Calculated properties

ordered Sc₀.₅Al₀.₅N in P4/nmm, No. 129, (101)-oriented surface, thickness t = 11.5 Å / r²SCAN / surface energy γ 2.89 J/m²
ordered AgZnIn₀.₅Ga₀.₅S₃ in P1, No. 1 / DFT-LDA / AgZnGaS₃–AgZnInS₃ mixing energy (Cm endmembers as reference) 2.050 meV atom⁻¹
RhPCl₂ in P3m1, No. 156, two-dimensional structure, 1L / HISS / computed band gap 3.82 eV
AgSeO₃ in P1̄, No. 2 / HSE12s / computed band gap 0.57 eV
ordered Sr₂Si₀.₅Ge₀.₅O₄ in Pc, No. 7 / HSE / E_form -2.89 eV/atom
ZrMoN in P4/nmm, No. 129 / GGA-PBEsol (remark: without LO-TO splitting) / highest Γ-point phonon frequency 564 1/cm
GdCu₂In in Fm3̄m, No. 225, (110)-oriented surface, thickness t = 4.6 Å / GGA-PBEsol / work function Φ 3.22 eV
NbPd₃Zn₂ in P4/mmm, No. 123 / HSE / computed band gap 0.00 eV
ordered In₀.₄Al₀.₆P₀.₄As₀.₆ in Imm2, No. 44 / GGA-PBEsol (remark: doubtful) / average electronic part of the relative permittivity 10.64 / n∞ (orientational average) 3.262
PbCdSn₂Se₃S in Cm, No. 8 / GGA-PBEsol (remark: doubtful: the cell and its end members may not have kept one structure) / PbCdSn₂Se₄–PbCdSn₂S₄ mixing energy (C2/m endmembers as reference) 2.347 meV atom⁻¹
Cd₂HgTe₃, (010)-cut slab, t_film ≈ 14 Å, surface ∥ parent {110}_cubic, outermost Te → S / HISS / VBM depth below vacuum 5.88 eV
Ca₂PtGe₂ in C2/m, No. 12, Sb at the Ge position (4-fold site), substituted fraction x = 1/12 / PET-MAD-S 1.6 (machine-learned potential) / substitutional energy -0.33 eV
Ru₃NiAl₆ in Amm2, No. 38, neutral Ru vacancy defect (next to 9 Al, 1 Ni and 4 Ru), 30-atom cell, chemical potentials of the pure elements / HSE (remark: doubtful: it includes the strain energy of another functional's geometry) / E_f 2.67 eV
Pd₅NiGeSi₂ in Amm2, No. 38, (010)-oriented surface, thickness t = 5.6 Å / GGA-PBEsol / surface energy γ 1.68 J/m²
CaPtIn₅ in P4/mmm, No. 123, Ag at the In position (11-fold site), substituted fraction x = 1/20 / GGA-PBEsol / substitutional energy 0.29 eV
Fe₅Ge in P3̄m1, No. 164, (112̄0)-oriented surface, thickness t = 6.0 Å / GGA-PBEsol / nearest-neighbor distance averaged over all atoms 2.398 Å / slab thickness between the outermost nuclei 4.366 Å / separation of the closest pair of atoms 2.380 Å